r²SCAN+rVV10 predicts that BaTe(100) on top of ferroelectric orthorhombic ZrO2(100) has a work per unit area to separate the interface into two free surfaces of 0.787 J/m2, a d_min (film–substrate) of 2.81 angstrom and an interfacial dipole shift of -0.794 eV. r2SCAN gives Ti3VC4 in R-3m an average volume per atom of 9.8 A^3/atom. r²SCAN+rVV10 predicts that AgCl(100) on top of Bi2TeO5(100) has a work per unit area to separate the interface into two free surfaces of 0.528 J/m2, a d_min (film–substrate) of 2.43 angstrom and an interfacial dipole shift of 0.618 eV. r²SCAN+rVV10 predicts that CrSBr(001) on top of TiO2(101) (P42/mnm) has a work per unit area to separate the interface into two free surfaces of 0.317 J/m2, a d_min (film–substrate) of 3.13 angstrom and an interfacial dipole shift of -0.679 eV. r²SCAN+rVV10 predicts that C2/m Al2O3(100) on P4mm BaTiO3(110), fit 2 has a work per unit area to separate the interface into two free surfaces of 1.04 J/m2, a d_min (film–substrate) of 1.85 angstrom and an interfacial dipole shift of 1.43 eV. r²SCAN+rVV10 predicts that Pm-3m BaSnO3(100) on P41212 TeO2(101) has a work per unit area to separate the interface into two free surfaces of 1.25 J/m2, a d_min (film–substrate) of 2.03 angstrom and an interfacial dipole shift of -0.263 eV. r²SCAN+rVV10 predicts that rhombohedral Al2O3(01-12) on top of Sr2TiO4(110) has a work per unit area to separate the interface into two free surfaces of 1.63 J/m2, a d_min (film–substrate) of 1.81 angstrom and an interfacial dipole shift of 1.03 eV. r²SCAN+rVV10 with HSE06 band edges predicts that MgI2(0001)/AlF3(01-12) has a band offset VBM(MgI2) − VBM(AlF3) of 6.92 eV and a band offset CBM(MgI2) − CBM(AlF3) of 0.308 eV. HSE06 predicts that tetragonal K2Rb2Ge9 in I4mm, no. 107 has a calculated electronic band gap of 1.47 eV. r²SCAN+rVV10 predicts that SrF2(110) on top of LaOBr(001), coincidence cell 2 has a work per unit area to separate the interface into two free surfaces of 0.203 J/m2, a d_min (film–substrate) of 3.10 angstrom and an interfacial dipole shift of -0.244 eV. r²SCAN+rVV10 with HSE06 band edges predicts that TiO2(112) (I41/amd)/GaP(100) has a band offset VBM(TiO2) − VBM(GaP) of -2.58 eV and a band offset CBM(TiO2) − CBM(GaP) of -1.20 eV. r²SCAN+rVV10 with HSE06 band edges gives NaCl(100)/Li2S(110) a band offset VBM(NaCl) − VBM(Li2S) of -2.81 eV and a band offset CBM(NaCl) − CBM(Li2S) of -0.449 eV. r²SCAN+rVV10 predicts that TiAlN2(110) [rock salt (100)] on top of fcc Co(111), coincidence cell 2 has a work per unit area to separate the interface into two free surfaces of 2.43 J/m2, a d_min (film–substrate) of 2.02 angstrom and a work function difference (TiAlN2 minus Co) of -2.64 eV. r²SCAN+rVV10 with HSE06 band edges gives cubic C(111)/CrGeTe3(0001) a band offset VBM(C) − VBM(CrGeTe3) of -1.51 eV. r²SCAN+rVV10 with HSE06 band edges predicts that ZnSe(110)/SiSe2(110), coincidence cell 2 has a band offset VBM(ZnSe) − VBM(SiSe2) of 0.653 eV and a band offset CBM(ZnSe) − CBM(SiSe2) of 0.338 eV. r²SCAN+rVV10 with HSE06 band edges predicts that SrZn2P2(0001)/SrMg2Bi2(0001) has a band offset VBM(SrZn2P2) − VBM(SrMg2Bi2) of -0.885 eV and a band offset CBM(SrZn2P2) − CBM(SrMg2Bi2) of -0.00400 eV.